## Cr₃C₆Te₄ (space group P3̄m1)
DFT (r2SCAN) results
formation energy: -0.2 eV per atom

## W₂NiRu(010) surface (space group Cmcm), NM calculation
DFT (r2SCAN) results
work function: 4.9 eV

## Cs₂B₃C₁₃ (space group Pmm2)
DFT (r2SCAN) results
volume: 15 Å³ per atom

## NiWO4 (space group P2/c), (010) surface, slab: large
the study of adsorption in HSE06+D4 (starting from r²SCAN+rVV10's structures) results
adsorption energy of CO by HSE06+D4: -0.59 eV

## Mg12Zn3NbTe16 (space group I-42m)
r²SCAN+rVV10 results
volume: 32 Å³ per atom

## TlAu₁₈Al₁₇S₃₆ (space group P3̄m1)
B3LYP results
net magnetic moment: 0.0 μB per atom

## ZnIn₂TiO₆ (space group R3)
hybrid DFT (HSE06) results
theoretical least direct gap: 4.28 eV

## Cd₂In₂Te₅ (space group C2)
r²SCAN+rVV10 results
shear modulus: 14 GPa
Young's modulus: 37 GPa

## Zr₅Pd₆Sn₉ (space group Pnna)
DFT (r2SCAN) results
net magnetic moment: 0.0 μB per atom

## Ga₂O₃ (space group C2/m)
G₀W₀@r²SCAN results
theoretical band gap by G0W0: 3.43 eV
experiment: Ga2O3 (phase not stated): band gap = 4.6 eV (probably optical gap)

## Cd2SiO4 (space group Fd-3m), interstitial H
the study of a defect (r²SCAN, against HSE06's band edges) results
defect's formation energy in mid-gap, under the growth that favours it: 0.01 eV

## La₇Pt₂₀B₈ (space group I4/mmm)
DFT (r2SCAN) results
volume: 17 Å³ per atom

## zincblende LiBr(110) surface
r²SCAN+rVV10 results
ionization potential: 7.5 eV

## HfMoC₂(101̄1) surface (space group P6₃/mmc)
DFT (r2SCAN) results
surface energy: 3.0 J/m²

## Zr₂In₂Si₃Te (space group Pmmn)
r²SCAN+rVV10 results
formation energy: -0.6 eV per atom

## Be3Al2N4 (space group P63/mmc), F on N's site
the study of a defect (r²SCAN, against HSE06's band edges) results
defect's formation energy in mid-gap, under the growth that favours it: 0.48 eV

## Co₂₁Cu₆Al₂₃Si₄ (space group P4̄3m)
DFT (r2SCAN) results
bulk modulus: 162 GPa

## rhombohedral CaC₆(0001) surface
r²SCAN+rVV10 results
work function: 3.2 eV

## Ge2SiO6 (space group P42/mnm)
DFT (r2SCAN) results
net magnetic moment: 0.0 μB per atom

## CoGa₃Si₂O₁₀(110) surface (space group P2₁2₁2), on: cation
DFT (r2SCAN) results
adsorption energy of H2O on a metal or metalloid ion: -1.84 eV
adsorption energy of NH3 on a metal or metalloid ion: -2.34 eV
adsorption energy of H2O on a metal or metalloid ion less that of NH3: 0.50 eV

## RbPt₂Zn₃ (space group Cmcm)
DFT (r2SCAN) results
net magnetic moment: 0.0 μB per atom

## RbY₃S₄ (space group R3̄m)
r²SCAN+rVV10 results
formation energy: -2.2 eV per atom

## C16 Zr₂Ni(312) surface (space group I4/mcm), NM calculation
DFT (r2SCAN) results
work function: 3.8 eV

## ordered LiBr₀.₂₅Cl₀.₇₅ (space group Pm3̄m)
DFT (r2SCAN) results
formation energy: -2.0 eV per atom

## NiCuSb2 (space group P-3m1), (11-20) surface, no spin
DFT (r2SCAN) results
work function: 4.6 eV

## La₅Th₃Ge₆(011) surface (space group P1)
DFT (r2SCAN) results
surface energy: 1.1 J/m²

## NaInSeS (space group R3m)
DFT (r2SCAN) results
volume: 22 Å³ per atom

## Sc₈In₂₃MoS₄₇Cl (space group P1)
DFT (r2SCAN) results
bulk modulus: 80 GPa

## RbHf3TiN5 (space group P21/m)
DFT (r2SCAN) results
bulk modulus: 175 GPa

## CsRb₅BaBi₄Zr₄O₁₈ (space group P2/m)
DFT (r2SCAN) results
net magnetic moment: 0.0 μB per atom

## La₂ThScNi₄ (space group Pm)
DFT (r2SCAN) results
shear modulus: 18 GPa
Young's modulus: 51 GPa

## PbTiSnO₆ (space group P1̄)
r²SCAN+rVV10 results
net magnetic moment: 0.0 μB per atom